DFT results

- Pt2Fe5Mn in No. 47: BLYP (remark: doubtful: it includes the strain energy of another functional's geometry) formation energy per atom -0.10 eV atom⁻¹
- LiBGeS4 in No. 5: PET-OMat-S+D3(BJ) (machine-learned potential) formation energy per atom -0.59 eV atom⁻¹
- GaInSSe, free-standing 2D crystal, under an in-plane biaxial strain of +1.5%: WC effective mass of electrons 0.31 m₀
- Sc3TeS2 in No. 164, (0001) biaxial strain, ε = -0.75%: r2SCAN+D3(BJ) V/N 22.1 A^3/atom
- Cd4PbS3Se2 in No. 44: r2SCAN+rVV10 V/N 28.2 A^3/atom
- V2ErRb3O8 in No. 164, +2.4% equibiaxial strain in (11-20), other strain components zero: PBEsol (remark: not the ground state) calculated electronic band gap 0.62 eV
- Al4Fe3Ru in No. 123: HSE06 (remark: doubtful: it relaxed to a cell whose proportions differ from the given one's by over 8%) formation energy per atom -0.35 eV atom⁻¹
- Ga2Cu4AgLiS8 in No. 38: PET-OMAD-S (machine-learned potential) V/N 18.5 A^3/atom
- Cu2Ni5V in No. 139, (001) biaxial strain, ε = +2.4%: r2SCAN density of states within about 0.2 eV of the Fermi energy 0.603 states/eV per atom, strain energy 6.924 meV/atom, average in-plane stress (tensile positive) 4.110 GPa
- Ti6C3N2 in No. 12: TPSS density of states within about 0.4 eV of the Fermi energy 0.357 states/eV per atom
- Y3GeC in No. 221: PBEsol formation energy per atom -0.61 eV atom⁻¹
- Bi4Mg2CaSrCs4 in No. 40: sX-LDA calculated electronic band gap 0.77 eV